Computed values

When a rhenium substitutional on iridium in IrNb3 (space group Pm-3n) (1 out of 8) is calculated with DFT-r2SCAN (remark: doubtful), the ΔE_sub is 1.04 eV.
We ran DFT-PBEsol on a rubidium substitutional on potassium in MgZn2-type Ag2K (1 out of 12) and found that its ΔE_sub is 0.21 eV.
We ran DFT-HSE06 on a lutetium substitutional on ytterbium in HgYb (space group Pm-3m) (1 out of 16) (remark: doubtful: it includes the strain energy of another functional's geometry) and found that its ΔE_sub is -0.07 eV.
When an iodine substitutional on selenium (next to 3 Mg and 1 Zn) in MgS4Se2Zn5 (space group P3m1) (1 out of 6) is calculated with DFT-r2SCAN, the ΔE_sub is 2.56 eV.
We ran r2SCAN-L on Br substituting for Si in diamond cubic Si (space group Fd-3m) (1 in 54) (remark: doubtful) and found that its ΔE_sub is 2.86 eV.
When a carbon substitutional on phosphorus in As2In6PSb3 (space group P3m1) (1 out of 4) is calculated with DFT-r2SCAN, the ΔE_sub is 3.49 eV.
When W substituting for Zr in ZrAgZn2 (space group P4/mmm) (1 in 8) is calculated with mBEEF (remark: doubtful: it includes the strain energy of another functional's geometry), the ΔE_sub is 1.63 eV.
We ran MACE-MPA-0 (machine-learned potential) on S substituting for N (next to 6 V) in ZrTi2V2N5 (space group R-3m) (1 in 20) and found that its ΔE_sub is 0.72 eV.
We ran DFT-r2SCAN on a manganese substitutional on germanium in Cu2GeS3 (space group Imm2) (1 out of 5) and found that its ΔE_sub is -1.31 eV.
We ran r2SCAN+rVV10 on a copper substitutional on palladium in MnNb2Pd (space group P4/mmm) (1 out of 8) and found that its ΔE_sub is 1.10 eV.
We ran DFT-PBEsol on a platinum substitutional on lutetium in LuO4V (space group C2/c) (1 out of 4) and found that its ΔE_sub is 10.92 eV.
When an antimony substitutional on lead in CdPbSn2Te4 (space group P2/m) (1 out of 4) is calculated with BLYP (remark: doubtful: it includes the strain energy of another functional's geometry), the ΔE_sub is 1.12 eV.